Computed values

[r2SCAN] Ba2Pd3Sb4Y (C222), Pb-on-Sb substitution (PbSb) (site 2 of 3), 1/12 substitution: substitution energy E_sub = 0.50 eV
[r²SCAN+rVV10] Cu4Ga8Y (C2/m): DOS within ~0.4 eV of EF = 0.262 states/eV per atom
[PBEsol] CuHfPdTi (P4mm): DOS within ~0.2 eV of EF = 0.543 states/eV per atom, G_VRH = 66.05 GPa, Young's modulus E in the Hill approximation = 173.1 GPa, second-order elastic constant C11 = 201.6 GPa, second-order elastic constant C12 = 125.2 GPa, second-order elastic constant C13 = 125.0 GPa
[r2SCAN] Ba2Se3Sr2Te (Pmmm): bulk modulus K = 39 GPa
[HSE06] Ti2TaMo3 (P3m1), neutral Ti-on-Ta antisite, 36-atom cell, from the pure elements (remark: doubtful: it includes the strain energy of another functional's geometry): defect formation enthalpy ΔHf = 0.23 eV
[HSE06] La2NiRuO6 (P21/c), (010) surface, 8.5 Å film: E_vac − E_VBM = 5.27 eV
[r2SCAN] GeLaRh (C2/m): separation of the closest pair of atoms = 2.449 angstrom
[optB86b-vdW] Al3Ni2Pd (P4/mmm), (101) surface, 11.1 Å thick film (remark: doubtful: it includes the strain energy of another functional's geometry): surface energy γ = 2.20 J/m2
[optB88-vdW] GaPd4SnZn2 (P4/mmm), Cd-on-Zn substitution (CdZn) (14-fold site), 1/8 substitution (remark: doubtful: it includes the strain energy of another functional's geometry): substitution energy E_sub = 0.02 eV
[DSH] ordered Cs0.5Li0.5I (P4/nmm), neutral I self-interstitial (I_i), 64 atoms per supercell: calculated widest DOS gap near the Fermi level EF = 3.925 eV, calculated electronic gap between occupied and empty levels = 1.893 eV, total spin magnetic moment of the cell = 1 μ_B, largest atomic spin magnetic moment = 0.493 μ_B
[HSE06] CuInPdTi (F-43m), (110) surface, 4.4 Å thick film: work function = 4.19 eV
[r2SCAN] V6Ge2P (P31m), neutral V-on-Ge antisite, 27-atom cell: average outward relaxation of the first-neighbor shell around the defect = 0.012 angstrom, largest atomic shift in the host crystal = 0.200 angstrom